HSE06 hybrid DFT run on m-HfO2, vanadium atom occupying a Hf lattice site, charge -1, spin 1, about C1 symmetry, nucleus: O with 1 V at 2.02 Å and 2 Hf at 2.02 to 2.10 Å, 2.02 Å from the atom with the most spin finished: isotropic part of the ¹⁷O hyperfine tensor = 1.19 MHz, A_dip(¹⁷O) (A∥ = A_iso + 2A_dip) = -1.17 MHz, ¹⁷O nuclear quadrupole coupling e²Qq/h = -1.40 MHz, nuclear quadrupole coupling asymmetry η = 0.85, net spin within the atom's Voronoi cell = 0.014 electrons, p-projected spin magnetization within the atom's PAW sphere = -0.003 electrons